Computed values

VTeSe, 2D sheet, 2L, θ = 0°, Se-over-hollow registry | vdW-DF | magnetic moment 0.29 μB/atom
Pb2FeSe2Te (P3m1) | HSE06 | magnetic moment 0.66 μB/atom
Ta2MoCo (Fm-3m) | PBEsol | magnetic moment 0.24 μB/atom
CoPdNi₂ (P2/m, no. 10) | PBEsol | magnetic moment 0.85 μB/atom
CsVI₃ (P6₃/mmc, no. 194) | LDA+U | magnetic moment 0.60 μB/atom
MnCoAs (F4̄3m, no. 216) | optB86b-vdW | magnetic moment 1.00 μB/atom
CoPdNi (P3m1) | LDA | magnetic moment 0.90 μB/atom
MnCoPt₃Ni₃ (Pmmm, no. 47), superlattice with 2/2 periodicity | PBE | magnetic moment 1.03 μB/atom
Fe₂PdPtNi₄ (Pmm2, no. 25), superlattice with 1/1 periodicity | LDA | magnetic moment 1.16 μB/atom
Cr₂S₂Se, 2D sheet, bilayer, one layer rotated by 180°, S directly above Cr | r2SCAN | magnetic moment 1.20 μB/atom
PdRuCo₈ (P2/m, no. 10), superlattice with 1/1 periodicity | PBEsol | magnetic moment 1.35 μB/atom
Fe₂PtB₃ (Cmcm, no. 63) | r2SCAN (remark: not the ground state) | magnetic moment 0.50 μB/atom